Computed values

DFT (PBEsol) predicts that trigonal SnGeTi2O8 (P3) (at p = 3 GPa) has a volume of 19 Å³/atom.
r2SCAN meta-GGA predicts that cubic YTiO3 (Pm-3m) has a formation energy of -3.3 eV/atom.